Computed values

clean W(110) surface, surface W atom (bonded to 10 W, and to O and C of the adsorbate; level with the adsorbate-free surface's top heavy atom; one of 3 alike) beside the adsorbed product of the step Mo(CO)6 → Mo(CO)5* + CO*, coverage 0.88 × 10¹⁴ cm⁻² by r2SCAN ΔSCF on r2SCAN+rVV10 geometries (remark: its lab check passed, but had no case like this; the product may have lower forms) → core-level W 4f7/2 binding energy (from the Fermi level, calibrated to one measured line) 31.44 eV, core-level W 4f7/2 binding-energy shift (relative to the substrate's own line) 0.05 eV, initial-state part of the W 4f7/2 shift (relative to the substrate's own line) 0.14 eV, final-state (screening) part of the W 4f7/2 shift (relative to the substrate's own line) -0.09 eV